First-principles data

cubic Y4CuIr3 (space group Im-3m); DFT (LDA); density of states within about 0.4 eV of the Fermi level: 0.488 states/eV per atom; energy of mixing from YIr and YCu in the Pm-3m structure: -30.27 meV/atom